Computed values

Formula, Space group, System, Theory, "Migration barrier for interstitial H along the easiest path, by HSE06 [eV]"
CaV2O4, Fddd, -, "a search for hops corrected in HSE06 (with a learned potential, which alone relaxed some or all structures)", 0.531
natisite-type Na2TiGeO5, -, "ion: H, by: interstitial, directions: 1", "HSE06 (on a learned potential's structures, which DFT didn't relax again where its forces were small, with any size correction from that potential's own relaxations, and in HSE06's lattice)", 0.55
SmTiO3Cl, "C2/m, #12", "ion: H, by: interstitial, directions: 1", "a search for hops corrected in HSE06 (with a learned potential, which alone relaxed some or all structures)", 0.611
andalusite-type Al2GeO5, -, -, "HSE06 (on a learned potential's structures, which DFT didn't relax again where its forces were small, with any size correction from that potential's own relaxations, and in HSE06's lattice)", 1.255
Li2HfWO6, "R3, #146", -, "a search for hops corrected in HSE06 (with a learned potential, which alone relaxed some or all structures)", 0.652
In2Ti2O7, "C2/m, #12", "ion: H, by: interstitial, directions: 1", "a search for hops corrected in HSE06 (with a learned potential, which alone relaxed some or all structures)", 0.538
calcite-type ScBO3, -, -, "HSE06 (on a learned potential's structures, which DFT didn't relax again where its forces were small, with any size correction from that potential's own relaxations, and in HSE06's lattice)", 0.814
wolframite InTaO4, P2/c, "ion: H, by: interstitial, directions: 1", "a search for hops corrected in HSE06 (with a learned potential, which alone relaxed some or all structures)", 0.84